{"formula": "ScRhGe", "sg": "No. 62", "case": "geometry optimized at the r²SCAN level, axis convention b < a < c", "xc": "r2SCAN", "G/A (ballistic) across (001) [×10¹⁵ S/m²]": 0.244, "G/A (ballistic) across (100) [×10¹⁵ S/m²]": 0.228, "G/A (ballistic) across (010) [×10¹⁵ S/m²]": 0.324, "G/A (ballistic) across (110) [×10¹⁵ S/m²]": 0.301, "G/A (ballistic) across (101) [×10¹⁵ S/m²]": 0.256, "G/A (ballistic) across (011) [×10¹⁵ S/m²]": 0.320}
{"formula": "MgO", "case": "Os_Mg defect, lowest formation energy configuration for each q", "xc": "r2SCAN", "remark": "not checked against measurements", "diagonal component of the isotropic elastic dipole tensor, P11 = P22 = P33 (charge state 0, positive for lattice expansion) [eV]": 2.3}
{"formula": "H-terminated Si(110)", "case": "reaction Si2H6(g) + H* → SiH3* + SiH4(g) (exchange with a surface group; the molecule's Si atom gives one of its own H atoms to the leaving group, and takes the surface's) at a surface Si atom, 1.25 nm² slab cell", "xc": "r2SCAN+rVV10", "lower bound on ν_imag at the transition state [cm-1]": 77}
{"formula": "organosilicate glass (SiCOH) with one methyl group to three Si (modelled as Si30C10O55H30)", "case": "reaction Si-O + HCl → Si-Cl + H-O of one molecule with one Si-O bond, at one 1.62 Å bond picked as typical, with the attacked Si bonded to 4 O, and the leaving O to 2 Si at an angle of 132° to the bond", "xc": "PBE0-D3(BJ) on r2SCAN+rVV10 geometries", "remark": "the glass is a bond-switching model", "calculated band gap at Γ of the host cell before the molecule is added [eV]": 7.95, "calculated HOMO–LUMO gap of the reactant-complex cell at Γ [eV]": 7.95, "calculated Γ-point band gap of the product supercell [eV]": 7.98}
{"formula": "Mg-doped layered hexagonal ZnO (4.17% of cation sites, layers held flat)", "case": "fully relaxed, single Zn46Mg2O48 SQS", "xc": "r2SCAN+rVV10", "remark": "not checked against measurements", "cell length a [angstrom]": 3.416, "lattice parameter c [angstrom]": 4.431}
{"formula": "beta-Si3N4", "case": "C_Si defect, charge +1, spin 1/2, about Cs symmetry, nucleus: Si with 4 N at 1.73 Å, 1.73 Å from the atom with the most spin", "xc": "r2SCAN on HSE06 geometries", "remark": "the isotropic part lacks core polarization", "Fermi-contact hyperfine coupling a for silicon-29 [MHz]": 32.2, "²⁹Si dipolar hyperfine coupling T (A∥ = a_iso + 2T) [MHz]": 0.42}
{"formula": "Rh", "sg": "No. 225", "case": "vacancy-mediated jump of one Ta solute atom into an adjacent vacant Rh site, jump vector (0, 0.5, 0.5) in fractional coordinates, jump length 2.69 Å", "xc": "r2SCAN", "remark": "not checked against measurements", "migration energy Em [eV]": 1.73}
{"formula": "pristine (001) facet of m-HfO2", "case": "surface Hf atom (bonded to 5 O, and to Cl of the adsorbate; 0.8 Å below the adsorbate-free surface's top heavy atom; Hf-O 1.98 to 2.53 Å, Hf-adsorbate Cl 2.57 Å) beside reacted BCl3 (split into BCl2 (on Hf and O) and Cl (on Hf)), at a coverage of 0.95/nm²", "xc": "HSE06 ΔSCF on r2SCAN+rVV10 geometries", "remark": "its lab check passed, but had no case like this; the surface is metastable, as it has a lower form; other products may be lower; less sure for a transition metal in a compound", "binding energy offset of the hafnium 4f7/2 photoemission peak from the substrate's own peak [eV]": -0.12}
{"formula": "a-MgSiO3", "case": "reaction Si-O + H2O → Si-OH + H-O of one molecule with one Si-O bond, breaking one 1.71 Å bond picked to give a low-energy product, where the target Si has 4 bonds to O and the outgoing O has 2 to Si and 1 to Mg, the breaking one meeting the others at 112° and 112°", "xc": "r2SCAN+rVV10", "remark": "this method missed its lab check on reaction energies; a learned potential made the glass; other bonds change too; the search is unsure in glasses with a metal; counted from a lower form of the glass", "E(product) − E(empty glass) − E(free molecule) [eV]": -0.96}
{"formula": "AlF2/Mo(110) adsorption system", "xc": "r2SCAN+rVV10//rev-vdW-DF2", "remark": "the same calculation in rev-vdW-DF2 missed its lab check", "formation energy with Al(s), HF(g) and H2(g) as reference states [eV]": -4.16}
{"formula": "electron-impact ion-pair formation from gas-phase MoCl2I giving MoCl2⁺ and I⁻", "xc": "r2SCAN-D4//ωB97X-D3(BJ)", "remark": "not checked against measurements", "thermochemical threshold Eth(0 K) [eV]": 8.24}
{"formula": "self-trapped holes (a peroxide at charge +2) in amorphous In-Ga-Zn oxide (In:Ga:Zn = 2:1:1)", "case": "on atoms within a few Å of an O site at the top of the valence band, originally bonded to Zn at 1.92 Å, In at 2.06 Å, In at 2.13 Å, Fermi level at the conduction band minimum, against the perfect film", "xc": "HISS", "remark": "a learned potential made the glass; not checked against measurements, and a related check on crystals missed; one site in one model", "energy required to form the defect in charge state +2 [eV]": 3.93}